(101) face of α-cristobalite (SiO2) bearing 4.9 single silanols (≡Si–OH) per square nanometre, reaction Sn-O-H* + Ti(OMe)4 → Sn-O-Ti(OMe)3* + MeOH (next cycle's ligand exchange; following O-H* + SnCl4 → O-SnCl3* + HCl and then O-SnCl3* + H2O → O-SnCl2(OH)* + HCl and then O-SnCl2(OH)* + H2O → O-SnCl(OH)2* + HCl and then O-SnCl(OH)2* + H2O → O-Sn(OH)3* + HCl; the grafted Sn is bonded to one O and one OH of the surface), 1.63 nm² cell; r2SCAN+rVV10 (remark: the starting surface has a lower form); vacuum-referenced highest occupied level of the unreacted slab: -7.86 eV; slab LUMO energy relative to vacuum before the reaction step: -2.91 eV
clean TiN(100) slab, Si atom (in SiH3; bonded to 3 H, and to N of the surface) of the adsorbed product of the step SiH3(NSi2H6) → SiH3* + NSi2H6*, coverage 0.86 per nm²; RPBE ΔSCF on r2SCAN+rVV10 geometries (remark: its lab check passed, but had no case like this; the program warned about the relaxation's electronic state; the product may have lower forms); BE(Si 2p3/2) relative to the Fermi edge with single-line experimental calibration: 101.66 eV
β-Si3N4 (No. 176), point defect Ag_i, charge 0, spin 1/2, about C3h symmetry, nucleus: N with 3 Si at 1.73 to 1.74 Å, 5.23 Å from the atom with the most spin, mean of 3 alike; DD-PBE0 on HSE06 geometries; isotropic ¹⁴N hfcc: 1.16 MHz; ¹⁴N dipolar HFCC A_dip (A∥ = A_iso + 2A_dip): 0.08 MHz; C_Q(¹⁴N): -2.38 MHz; spin-up minus spin-down electron count in the atom's Voronoi cell: 0.002 electrons
a-GaZnO (Ga:Zn = 5:1), Ga atom (bonded to 4 O; 3.62 Å from the defect) at interstitial H (charge -1; as H on metal; nearest metals Ga at 1.6 Å, Ga at 2.7 Å, Ga at 3.2 Å, Ga at 3.2 Å and Zn at 3.4 Å); LAK on r2SCAN geometries (remark: such values missed their lab check; a learned potential made the glass; usually not the lowest form at this charge; includes a lasting rearrangement of the glass); ⁷¹Ga quadrupolar coupling constant C_Q: 18.9 MHz
RuTi (Pm-3m), Ta migration by the vacancy mechanism, on Ti's site, paired with a vacancy of Ti; r²SCAN (remark: this method missed its lab check); diffusion activation energy at constant vacancy concentration: 3.24 eV
P diffusion away from the bulk at the Si-terminated CoSi2(111) surface, 2.0 P atoms/nm², from its most stable site up to 2.58 Å deep to that on the surface; BEEF-vdW on rescaled rev-vdW-DF2 geometries (remark: not checked against measurements; the thin clean slab is slightly more stable with its upper planes slid; metastable, as a structure with a displaced host atom lies over 1 eV lower; the saddle leads to a state with a displaced host atom; not the effective barrier, as the route passes a lower minimum that would trap the atom); E_TS − E_IS without zero-point energy: 0.12 eV
amorphous oxide with a metal composition of In:Ga:Zn = 1:1:2, O atom (bonded to 1 Ga and 2 Zn; 3.30 Å from the defect) at interstitial H (charge -1; as H on metal; nearest metals Ga at 1.7 Å, Zn at 2.2 Å, In at 2.2 Å, Zn at 2.8 Å and In at 3.1 Å); HSE06 on r2SCAN geometries (remark: such values missed their lab check; a learned potential made the glass; usually not the lowest form at this charge); C_Q (e²qQ/h) of ¹⁷O: 4.55 MHz
a-InZnO (In:Zn = 5:1), O atom (of a hydroxyl; neighbours In at 2.26 Å (which has 6 O), In at 2.32 Å (5 O), In at 2.41 Å (6 O); H at 0.990 Å; 0.99 Å from the defect) at interstitial H (charge +1; as a hydroxyl; nearest metals In at 2.6 Å, In at 2.7 Å, In at 2.9 Å, In at 3.0 Å and In at 3.2 Å); LAK with a full core hole on r2SCAN geometries (remark: such values missed their lab check; a learned potential made the glass); O K-edge absorption onset shift relative to the same atom without the defect: 2.17 eV; O K-edge XANES centroid shift (same atom, with defect minus without): 1.00 eV
Al2O3 on GaN(0001), Ga atom (bonded to 3 N at 1.85 to 1.87 Å; 2.4 Å from the defect's centre; 1.8 Å into the GaN from the interface at the N face (000-1) of GaN) at an N vacancy (charge +3; 0.9 Å into the GaN from the interface at the N face (000-1) of GaN) in a stack; HSE06 (remark: one small model of the interface; the glass has partly ordered); ground-state intrinsic atomic orbital (IAO) charge on the gallium atom: 0.91 e
surface reaction Al(CH3CH(CH2)CH3)3(ads) + RuCl2(CO)3(ads) → Al(CH3CH(CH2)CH3)3Cl(ads) + RuCl(CO)3(ads) on Al/Ru-terminated RuAl(110); optB88-vdW//rev-vdW-DF2 (remark: this method puts whole depositions too far uphill); reaction energy E_rxn, non-interacting separate adsorbates: 0.02 eV
WC (No. 187), vacancy-assisted In migration, on C's site, paired with a vacancy of C; RPBE on r2SCAN geometries (remark: not checked against measurements; an upper bound; activation energies built on it missed their lab check); migration energy in the (001) plane: 3.10 eV; upper-bound activation energy for migration in three dimensions: 4.79 eV; energy of the highest solute–vacancy exchange transition state above the lowest-energy solute–vacancy pair: 2.21 eV
TiO2(101) (anatase, clean surface), O atom (in C3H7O; bonded to C, and to Ti of the surface) of the adsorbed product of the step Ti(OiPr)4 → Ti(OiPr)3* + OiPr*, coverage 0.86 per nm²; r2SCAN+rVV10 (remark: the product may have lower forms); d(O–C): 1.42 Å; length of the O-Ti bond to the substrate: 1.79 Å; height z (z = 0 at the top heavy atom of the adsorbate-free surface): 1.3 Å
cubic Y2O3 (No. 206), point defect Zr_Y, on the Y site with 6 O neighbours at a mean 2.28 Å, net spin 1 μB at charge 0 and 0 μB at charge -1, in a metastable form at charge 0; DD-r2SCAN (remark: the host also self-traps holes; such values missed their lab check); 0 K emission peak width (FWHM) for capture of a VBM hole by the -1 charge state: 0.50 eV
a-InGaO (In:Ga = 1:5), Ga atom (bonded to 4 O; 3.68 Å from the defect) at interstitial H (charge -1; as H on metal; nearest metals Ga at 1.5 Å, In at 2.3 Å, Ga at 2.3 Å, Ga at 3.5 Å and Ga at 3.5 Å); r²SCAN (remark: not checked against measurements; a learned potential made the glass; usually not the lowest form at this charge; includes a lasting rearrangement of the glass; without the cell's charged background, about 0.2 eV higher per unit of positive charge; with the core hole its sign may differ); initial-state Ga 1s binding energy relative to the average for gallium in the defect-free film: 0.22 eV; Ga 1s BE shift (initial state only, same atom, defective minus pristine): -0.03 eV
c-BN, (S_N + C_B) complex, charge +1, spin 1/2, about C3v symmetry, nucleus: B with 3 N at 1.53 to 1.54 Å and 1 S at 1.77 Å, 3.08 Å from the atom with the most spin, mean of 3 alike; r2SCAN on HSE06 geometries (remark: in a test radical the isotropic part was over 25% off the all-electron value); isotropic ¹¹B hyperfine coupling constant: -7.95 MHz; dipolar hyperfine coupling T of ¹¹B (A∥ = a_iso + 2T): -0.41 MHz
(10-10)-oriented AlN functionalized with a single NH2 at every surface Al site and a single H at every surface N site, reaction N-AlMeCl* + H → N-AlMe* + HCl (ligand's removal by a hydrogen atom; following N-H* + AlMe2Cl → N-AlMeCl* + CH4; the grafted Al is bonded to one N and one NH2 of the surface), 0.93 nm² cell; rev-vdW-DF2//r2SCAN+rVV10 (remark: not checked against measurements; a lower path may exist; includes a rearrangement after desorption; no saddle was found); effective activation barrier E_eff (maximum height of any state above any preceding state, desorption included): 0.86 eV
Hf–O scission reaction between HCl and a water-solvated hafnium silicate cluster (Hf(OH)3-OSi(OH)3), 3 further explicit waters, etchant at 1 mol/L, its parts already together, a path on which the metal first binds the new group; ωB97M-V/SMD//B3LYP-D4 (remark: this method missed its lab check; includes the metal's uptake of water; the metal may hold too few waters; forms with a further bridge, which can be much lower, were left out); Gibbs energy of activation Δ‡G for TS1 measured from the isolated reactants (formation of the Hf-Cl bond, 25 °C): -55.4 kJ/mol; free energy of the third transition state (Hf-O bond breaking) with respect to the isolated reactants at 25 °C: -22.7 kJ/mol
H2_ads → 2 H_ads on Rh(111) (CHC precoverage = 4.0 nm⁻²), 1.01 nm² cell; rev-vdW-DF2 (remark: this method missed its lab check on clean surfaces' barriers; the surface itself rearranges; the top lies below the separated reactants or products); transition-state energy relative to the separately adsorbed products: 0.78 eV; E_TS relative to the gas-phase reactant: -0.30 eV; ΔE_TS relative to the clean surface (gas-phase reference for both): 0.15 eV
gaseous HfHF2, name: difluorohydridohafnium; binary-encounter-Bethe (BEB) theory on G0W0 levels//ωB97X-D3(BJ) (remark: not checked against measurements); total electron-impact ionization cross section at 8 eV: 0.00447 Å²; total electron-impact ionization cross section at 10 eV: 0.271 Å²; total electron-impact ionization cross section at 12 eV: 0.592 Å²; total electron-impact ionization cross section at 15 eV: 1.26 Å²; total electron-impact ionization cross section at 20 eV: 2.78 Å²; total electron-impact ionization cross section at 30 eV: 4.85 Å²
nitrided SiO2 on the polar faces of 4H-SiC, Si atom (bonded to 4 C at 1.87 to 1.96 Å; 2.5 Å from the defect's centre; 0.7 Å into the 4H-SiC from the interface at the Si face (0001) of 4H-SiC) at interstitial H (charge +1; 1.1 Å into the amorphous SiO2 from the interface at the Si face (0001) of 4H-SiC) in a stack; PBEsol ΔSCF on HSE06 geometries (remark: atoms' shifts narrowly missed their lab check; one small model of the interface; the frozen core made Si's shifts 12% too large in test molecules); Si 2p binding energy shift with respect to the same atom without the defect: 0.60 eV; ΔE_B^initial(Si 2p) vs. the same atom without the defect: 0.59 eV; final-state contribution to the Si 2p core-level shift relative to the same atom without the defect: 0.01 eV
Nb at the Cu/TiN coincidence phase boundary with (111) planes facing each other and N-terminated TiN, one solute atom per 0.66 nm², matched at 4:3 surface cells, rotated by 30°, TiN strained by -2.4% and -2.4%; RPBE (remark: the same calculation in r2SCAN missed its lab check; an idealized interface, with no sites tried inside the TiN; may depend strongly on the coverage; the two sides sheared, so it depends on the coverage); solute-induced change in the work of separation per solute atom in the Rice-Wang model, solute on the TiN side after fracture (negative = embrittling): -0.56 eV
Si• with Ge, O and Si back bonds near the interface of HfO2/SiO2 on Si0.5Ge0.5(001) coherently strained to Si, 0.7 Å into the Si0.5Ge0.5 from interface 1, the upper (001) face of Si0.5Ge0.5 against SiO2, total charge +1, reaction: Si-H + H in a bond of the channel → bare Si + H2; HISS (remark: one path at one site in one model; the same calculation in HSE06 missed its lab check); barrier for the forward reaction: 0.96 eV; energy of the transition state relative to the final state: 0.78 eV; reaction energy (negative = exothermic): 0.18 eV
Zn_2 cluster adsorbed on Mo(110), lowest form found, unreacted with the surface; PBEsol (remark: the same calculation in r2SCAN+rVV10 missed its lab check); per-atom dissociation energy of the supported cluster into isolated adatoms: 0.10 eV; E_(N−1) + E_1 − E_N (adsorbed clusters and isolated adatom): 0.20 eV; excess energy per atom relative to the bulk metal: -0.34 eV; E_b/n relative to isolated gas-phase atoms (positive = bound): 1.93 eV
the reaction W((CH3)3CN)* → W* + (CH3)3CN* on W(110); harmonic transition-state theory on optB88-vdW//rev-vdW-DF2 (remark: the same calculation in rev-vdW-DF2 missed its lab check on barriers; a bond is so stretched that an adsorbate may be little more than its pieces; a ligand is bound by another atom than usual); log10(k_1/s⁻¹), forward step, T = 200 °C: 4.9; log10(k_1/s⁻¹), forward step, T = 300 °C: 6.2; log10(k_1/s⁻¹), forward step, T = 400 °C: 7.2
β-ZrF4(100) with one added ZrF4 unit, reaction Zr* + 4 F* + 3 H2O(g) → ZrF(OH)3(g) + 3 HF(g) at the added Zr atom (originally bonded to 6 F), 1.54 nm² cell; RPBE//r2SCAN+rVV10 (remark: r2SCAN+rVV10 missed its lab check on which materials etch); overall reaction energy per removed atom: 1.60 eV
baddeleyite-type HfO2, (Nb_Hf + C_O) complex, charge 0, spin 1/2, on the O site with 4 Hf at a mean 2.20 Å, about C1 symmetry, nucleus: Hf with 6 O at 2.03 to 2.28 Å and 1 C at 2.26 Å, 2.26 Å from the atom with the most spin; PBEsol on HSE06 geometries (remark: hardly checked against measurements for such a metal; this charge is never the stable one; the isotropic part lacks core polarization); Hf-177 isotropic HFCC: 26.9 MHz; dipolar ¹⁷⁷Hf hyperfine coupling constant T (A∥ = a_iso + 2T): 4.34 MHz
beta-Ga2O3, point defect Bi_Ga, on the Ga site with 6 O neighbours at a mean 2.00 Å, net spin 1 μB at charge +1 and 0 μB at charge 0; DD-r2SCAN (remark: such values missed their lab check); E_em^vert (e⁻ capture, initial q = +1): 1.69 eV; vertical excitation energy from the defect level to the CBM, initial charge state 0: 3.79 eV
the aqueous reaction H2O2 + SnF3(OSi(OH)3) → SnF3(OOH) + Si(OH)4, undissociated molecules at 1 mol/L in pure water, no explicit solvent; LC-ωPBE-D3(BJ)/SMD//B3LYP-D4 (remark: checked against only a few measurements); ΔG_rxn at 25 °C: 25.6 kJ/mol
4H-SiC (P63mc), interstitial C next to interstitial O, net spin 0 μB at charge +2 and 1 μB at charge +1; HISS (remark: such values missed their lab check); E_em^vert (e⁻ capture, initial q = +2): 1.89 eV; vertical excitation energy from the defect level to the CBM, initial charge state +1: 2.86 eV; vertical photoluminescence energy for hole capture at charge +1: 0.82 eV; vertical excitation energy from the VBM to the defect level, initial charge state +2: 1.79 eV
TaKO3 (No. 221), cubic perovskite structure, in tension along [110], other stresses relaxed; r²SCAN (remark: run without spin, though a magnetic state lies lower at the highest stress; past the first instability in r2SCAN); volume change at 15% tensile strain: 8.5 %; volume change at 17.5% tensile strain: 10.3 %; volume change at 20% tensile strain: 12.1 %; volume change at 22.5% tensile strain: 14.1 %; volume change at 25% tensile strain: 16.2 %; volume change at 27.5% tensile strain: 18.3 %
F-43m phase of GaAs with Hf-for-Ga substitution at 6.25% of the Ga positions (doping level 1.4×10²¹ cm⁻³), periodic array of neutral dopants, at the undoped r2SCAN lattice, no spin-orbit coupling; r²SCAN (remark: not checked against measurements); proportion of the CBM wavefunction residing on Hf: 0.6 %; CBM exchange splitting ΔE_ex (minority − majority): 0.021 eV
clean tantalum (110) surface, ordered monolayer of the alcohol C8H18O (R-OH → RO* + ½ H2, R = octyl), 5.21 molecules per nm², 2 per cell; optB88-vdW on rev-vdW-DF2 geometries (remark: not checked against measurements); reaction energy per molecule relative to the uncoated surface and gas-phase molecules (negative = favorable): -2.97 eV